Simulation summary

crystal; space group; case; method; E_vac − E_VBM [eV]
zinc hafnium nitride (ZnHfN2); I-42d, #122; (110)-oriented surface, 6.6-Å-thick slab; GGA-PBEsol; 3.9
InAl4P2As3; Cm, #8; (010)-oriented surface, 6.0-Å-thick slab; HSE; 5.9